Computed values

Within DFT (PBEsol), the (110) surface of Sr2Ir [Fm-3m] (12.6 Å film) is found to have a density of states within about 0.2 eV of the Fermi level of 0.923 states/eV per atom.

Within BEEF-vdW, SnSi3CGe3 [Amm2, No. 38] is found to have a density of states within about 0.2 eV of the Fermi level of 0.238 states/eV per atom.